[TASK] S on Si's site with added H near the interface of pseudomorphic Si0.75Ge0.25 on Si(001), 3.4 Å into the Si from interface 1 (remark: one site in one model; shallow levels aren't counted): q(EF = E_VBM), Si0.75Ge0.25 = 1 e, stable charge state at the CBM of Si0.75Ge0.25 = 0.00 e
[PBEsol on r2SCAN geometries] cubic NiSi2 (Fm-3m, cubic), point defect Be(i) (remark: not checked against measurements): dissolution energy of Be, referenced to bulk Be = 2.43 eV
[r2SCAN] Ag on W's site in amorphous W2N, mean over sites (remark: not checked against measurements; a learned potential made the glass; only 1 site gave a value; sites were chosen for an easy hop of the host's atom): activation energy offset from tungsten self-diffusion by vacancy hopping (migration energy difference minus vacancy binding energy) = -1.52 eV
[r2SCAN on PBEsol geometries] cubic ScAl3 (Pm-3m, cubic), randomly distributed Ar_Sc substitutional defects, defect-to-lattice-site ratio 5.8:100, corresponding to 23% of the scandium positions (remark: many defects may have changed form on relaxing): g(EF), electronic density of states per atom at the Fermi level = 0.31 states/(eV atom)
[r2SCAN+rVV10] MgCl2(10-14) surface, ligand transfer Cl* + Htfac → tfac* + HCl (tfac = trifluoroacetylacetonate), which hands tfac to a top Mg atom (originally bonded to 5 Cl), 1.56 nm² slab cell: zero-point energy correction to the pre-reaction adsorption energy = 0.01 eV, ΔZPE of reaction (separated reactants → separated products) = -0.15 eV
[LDA on r2SCAN+rVV10 geometries] a free-standing (001) film of 6 cation layers cut from polar orthorhombic (Pca21) Hf0.5Zr0.5O2, polar axis c, Hf and Zr in alternate planes, 1×2 cell, with 2 × (OH⁻ added on the positive face and H⁺ added on the negative face), doped with 2 Sm for Hf and 1 O vacancy per 53 Å² cell, dopants in the middle layers (remark: not checked against measurements; the doped film is only metastable; includes a rearrangement of a face): Sm doping energy relative to bixbyite Sm2O3 as reactant and monoclinic HfO2 as product = -0.153 eV per Sm
[rev-vdW-DF2] reaction SiH3CH3* → CH3* + SiH3* on Ni-terminated δ-Ni2Si(100) (axes b < a < c) precovered with 13.4 Si per nm², slab cell with a surface area of 1.05 nm² (remark: not checked against measurements; the surface itself rearranges): surface reaction energy ΔE, each adsorbate in its own cell = -1.29 eV
[r2SCAN+rVV10] initially bare RuAl(110), after adsorbing 16.0 Cl per nm², 1.00 nm² cell (remark: a rebuilt layer, which a real surface needn't reach; r2SCAN+rVV10's magnetism here may be an artefact): q_Al from Bader analysis, averaged over surface Al with 1 bonded added Cl, after modification = 1.93 e
[PBEsol] Hf0.5Zr0.5O2:(La,F) in the polar Pca2₁ phase, 12.5% cation-site La and 6.25% anion-site F, zero external stress, one Hf14Zr14La4O60F4 SQS supercell, one domain, index 1 for the long axis and 3 for the polar axis, pointing along P relative to fluorite (remark: not checked against measurements): C44 = 76 GPa, C55 = 69 GPa, C66 = 93 GPa
[HSE06] near-interface Ge vacancy in SiO2/Si0.75Ge0.25(110) (Si0.75Ge0.25 pseudomorphic to Si), Si0.75Ge0.25 side of interface 2, depth 4.6 Å, 4 Si first neighbours (remark: one site in one model): net magnetic moment (spin only) in charge state 0 = 0.00 μ_B, minimum Si–Si distance across the vacancy (q = 0) = 2.67 Å
[HSE06] cubic La2O3, point defect S(O) (remark: r2SCAN misplaces the host's 4f levels; an unsure finite-size correction; the host's gap may be too narrow): (+2/+6) thermodynamic transition level above the valence band edge = 1.37 eV, (+2/+6) thermodynamic transition level below the conduction band edge = 3.57 eV
[HSE06 on r2SCAN geometries] cubic SiC (F-43m, cubic), Fe substituting for Si at the Si core of a 90° Shockley partial, Burgers vector 1/6⟨112⟩, line along ⟨110⟩, glide plane (111), core structure: glide set, with the double-period reconstruction, one defect per 12.3 Å of line (remark: not checked against measurements): lowest-formation-energy charge state in the dislocation core, EF at midgap = 0.00 e, stable q (bulk site, EF − EV = Eg/2) = -1 e, (+2/+1) transition level above the bulk valence band maximum for the defect at the dislocation core = 0.89 eV, (+1/0) transition level above the bulk valence band maximum for the defect at the dislocation core = 0.90 eV, (0/-1) transition level above the bulk valence band maximum for the defect at the dislocation core = 2.01 eV, +2/+1 charge-state transition energy in the bulk crystal, away from the dislocation, referenced to the bulk valence band edge = 0.12 eV
[HSE06] zinc-blende Si0.5Ge0.5 (F-43m, cubic), point defect Co(i), an ordered alloy, charge +1, spin 1, about Td symmetry, nucleus: Co with 4 Si at 2.45 to 2.46 Å and 6 Ge at 2.80 to 2.81 Å, part of the defect and with the most spin: local spin population from Voronoi analysis = 1.849 electrons, integrated s spin density inside the atomic PAW sphere = 0.010 electrons, net p-electron spin within the atom's projector augmented-wave sphere = 0.010 electrons, d-orbital spin population in the atom's PAW sphere = 1.830 electrons
[PBE0-D3(BJ) on r2SCAN+rVV10 geometries] amorphous ZnSnO3 network, one Ne atom, at one cell's bottleneck, in a ring of 4 Sn, 1 Zn and 5 O atoms, centred 1.63 Å from the nearest atom of the undisturbed glass, closest contact Ne to O 2.20 Å (remark: not checked against measurements; a learned potential made the glass; the energy may include a settling of the glass): permeation activation energy EP (maximum along the most favorable pathway through the glass, measured from the free gas) = 2.42 eV
[HSE06+D3(BJ)//r2SCAN+rVV10] Ir_6 on clean monoclinic WO3(001), lowest-energy isomer identified, without surface reaction (remark: the same calculation in r2SCAN+rVV10 missed its lab check; an atom lies within the surface): −E_form per atom of the adsorbed cluster, relative to isolated adatoms (positive = stable) = 1.52 eV
[LDA] AlN with dual cation substitution by Ca (16.7%) and Si (16.7%) in the layered-hexagonal (h-BN-type) phase, layers held planar, on a wurtzite-phase (0001) template at +2% epitaxial strain, single quasirandom Al32Ca8Si8N48 supercell (remark: not checked against measurements): a-axis length = 3.225 Å, lattice constant c = 4.414 Å